Simulation summary

Crystal, Symmetry, System, Theory, Remark, E_form [eV]
Sc4InN5, R-3m, "neutral antisite In on the Sc sublattice (site 2 of 2), 30-atom host supercell, chemical potentials taken from the elemental phases", PET-OMat-S (machine-learned potential), -, 4.65
SnSi3O8, C2, "neutral O-site vacancy (site 2 of 4), 24-atom host supercell, chemical potentials taken from the elemental phases", SevenNet-l3i5 (machine-learned potential), -, 5.04
NaPSe2, C2/m, "neutral Se vacancy (5-fold site), 32-atom cell, from the pure elements", PBEsol, doubtful: it includes the strain energy of another functional's geometry, 1.90
PtPdGeSi, Pm, "neutral Ge vacancy (next to 4 Pd, 2 Pt and 2 Si), 32-atom cell, from the pure elements", r²SCAN, doubtful: it includes the strain energy of another functional's geometry, 0.38